First-principles data

crystal	symmetry	system	method	result
ordered Hg₀.₅Zn₀.₅S	P4̄m2, no. 115	antisite Hg on the Zn sublattice (Hg_{Zn}), in the growth environment that most promotes this defect	r2SCAN with HSE06 band edges	formation energy with Fermi level at valence band top (charge +2) 0.49 eV; formation energy with Fermi level at valence band top (charge +1) 0.44 eV; formation energy with Fermi level at valence band top (charge 0) 0.09 eV
S₂Sr₃Te	Immm, no. 71	Te-site F (F_{Te})	r2SCAN+rVV10 with HSE06 band edges	transition level above valence band (+1/0) 2.25 eV; transition level below conduction band (+1/0) 0.40 eV
PbTe2	Pa-3	(110) surface, ending in PbTe2 (out of Pb2Te2) over Te, from the bulk band edges	r2SCAN+rVV10	ionization potential 4.25 eV
O₅P₂ (010) surface	Fdd2, no. 43	terminated by half a plane of O over O and P	r²SCAN	filled surface states above valence top 0.26 eV; empty surface states below conduction bottom 1.57 eV; tensile surface stress averaged over directions 3.2 N/m
Au₂TiZn (110) surface	Fm3̄m, no. 225	terminated by Au2TiZn over Au2TiZn	r²SCAN	work function 4.44 eV
C8H10K4O13	C2	(001) surface, ending in H over KO2, from the bulk band edges	r2SCAN+rVV10	ionization potential 5.98 eV
3C-CSi	F4̄3m, no. 216	Si-site Fe (Fe_{Si})	r2SCAN with HSE06 band edges	unpaired electrons (charge +2) 2; unpaired electrons (charge 0) 0.00; unpaired electrons (charge -1) 5
As₄CdIn₄Se	R3m, no. 160	antisite As on the Se sublattice (As_{Se}), in the growth environment that most promotes this defect	r2SCAN+rVV10 with HSE06 band edges	formation energy with Fermi level at valence band top (charge 0) 0.67 eV; formation energy with Fermi level at valence band top (charge -1) 0.71 eV